1. Co4Cr (1 1 0) (space group I4/m, tetragonal), 3.9 Å film: r2SCAN density of states within about 0.2 eV of the Fermi energy 0.815 states/eV per atom, spin polarisation near the Fermi level 1.33 %, largest on-site spin moment 2.307 Bohr magnetons
2. AlGa2NiRu2Ti2Hf (space group Amm2, orthorhombic): r2SCAN density of states within about 0.4 eV of the Fermi energy 0.582 states/eV per atom, enthalpy of mixing ΔH_mix from the Amm2 end members Ti3Ru2NiGa2Al and Hf3Ru2NiGa2Al 12.37 meV per atom
3. SnPdNi3Ag (space group R3m, rhombohedral): r2SCAN (remark: doubtful: the cell and its end members may not have kept one structure) enthalpy of mixing ΔH_mix from the F-43m end members AgNi4Sn and AgPd4Sn 2.084 meV per atom
4. hexagonal Gd2O3 (space group P-3m1), Ti substituting for Gd, 1 in 12: PET-OMat-S (machine-learned potential) energy of substitution 1.78 eV
5. InAlAsSb (space group Pmn21), (100) surface, 19.5 Å film: HSE06 ionization potential (IP) 5.26 eV
6. Al5In (1 1 0) (space group P4/mmm, tetragonal), 4.2 Å film: LDA computed band-gap energy 0.00 eV
7. Pd2V, thin (100)-oriented layer, about 12 Å thick, with Ni for the outermost Pd: HSE06 vacuum work function 4.28 eV
8. SnMgNa2Se4 (1 0 0) (space group I-4, tetragonal), 10.3 Å film: HISS E_vac − E_CBM 3.80 eV
9. BaAgBi (space group P-6m2), (11-20) surface, 12.2 Å film: vdW-DF2 (remark: doubtful: it includes the strain energy of another functional's geometry) surface formation energy 0.54 J m-2
10. SnGe4S2Te3 (space group R3m), (11-20) surface, 6.1 Å film: SOGGA (remark: doubtful: it includes the strain energy of another functional's geometry) surface formation energy 0.42 J m-2
11. ordered BaS0.25Se0.75 (space group Pmmm, orthorhombic), Br atom occupying a S lattice site (Br_S), 1 in 4: r2SCAN (remark: doubtful) net spin magnetic moment per cell 0.000 Bohr magnetons, largest on-site spin moment 0.000 Bohr magnetons
12. Al3Fe2Si (space group Fd-3m, cubic), Cu atom occupying an Al lattice site (Cu_Al), 1 in 12: LDA (remark: doubtful: it includes the strain energy of another functional's geometry) energy of substitution 0.56 eV
13. Au4In2Sb (space group P21/m), neutral In-on-Au antisite (10-fold site), 28-atom cell: SG4 density of states within about 0.4 eV of the Fermi energy 0.407 states/eV per atom
14. Al2MgO4 (space group Cmcm, orthorhombic), Au atom occupying an Al lattice site (Au_Al), 1 in 12: HSE06 computed largest Eg near the Fermi energy 3.085 eV, computed highest occupied to lowest unoccupied eigenvalue gap 1.856 eV
15. omega-WB2: r2SCAN-L density of states within about 0.4 eV of the Fermi energy 0.270 states/eV per atom
16. Hg3Zn5Te8 (space group Cm), neutral Zn vacancy (site 1 of 4), 32-atom cell, from the pure elements: r2SCAN+SOC (remark: doubtful: it includes the strain energy of another functional's geometry) E_f 2.05 eV